Simulation summary

1. breakup of the free negative ion SiF3I⁻ into SiF3⁻ and I fragments: ωB97M-V//ωB97X-D3(BJ) (remark: not checked against measurements) dissociation energy D_0 1.57 eV
2. breakup of the free negative ion HfCl3(NiPr2)⁻ into HfCl2(NiPr2)⁻ and Cl fragments: ωB97M-V//ωB97X-D3(BJ) (remark: not checked against measurements) dissociation energy D_0 5.21 eV
3. breakup of the free negative ion GeFCl3⁻ into GeFCl2⁻ and Cl fragments: ωB97M-V//ωB97X-D3(BJ) (remark: not checked against measurements) dissociation energy D_0 1.89 eV
4. gas-phase dissociation MoO2Cl(NEtMe)⁺ → MoO2(NEtMe)⁺ + Cl: ωB97M-V//ωB97X-D3(BJ) (remark: not checked against measurements; the ion is at best metastable) dissociation energy D_0 3.36 eV
5. the gas-phase dissociation GeH2(iBu)⁻ → GeH(iBu)⁻ + H: ωB97M-V//ωB97X-D3(BJ) (remark: not checked against measurements) dissociation energy D_0 3.02 eV
6. Cl⁻ + SnFCl dissociation channel of isolated SnFCl2⁻: ωB97M-V//ωB97X-D3(BJ) (remark: not checked against measurements) dissociation energy D_0 2.24 eV
7. gas-phase dissociation MgEtCl⁻ → MgEt⁻ + Cl: ωB97M-V//ωB97X-D3(BJ) (remark: not checked against measurements) dissociation energy D_0 4.50 eV
8. gas-phase reaction C2H5I⁻ (weakly bound complex) → C2H5 + I⁻, parent molecule: iodoethane: ωB97M-V//ωB97X-D3(BJ) (remark: not checked against measurements) dissociation energy D_0 0.16 eV
9. gas-phase unimolecular decomposition of the GaFI cation to GaF + I⁺: ωB97M-V//ωB97X-D3(BJ) (remark: not checked against measurements) dissociation energy D_0 2.80 eV
10. gas-phase dissociation AlCl2(NHMe)⁻ → AlCl2⁻ + NHMe: ωB97M-V//ωB97X-D3(BJ) (remark: not checked against measurements) dissociation energy D_0 2.42 eV
11. the gas-phase dissociation Sn(acac)⁻ → Sn⁻ + acac, acac: acetylacetonato: ωB97M-V//ωB97X-D3(BJ) (remark: not checked against measurements; a ground state's spin is unsure) dissociation energy D_0 2.84 eV
12. gas-phase dissociation ZnCl2(NMe3)⁺ (in loosely held pieces) → ZnCl2⁺ + NMe3: ωB97M-V//ωB97X-D3(BJ) (remark: not checked against measurements) dissociation energy D_0 4.31 eV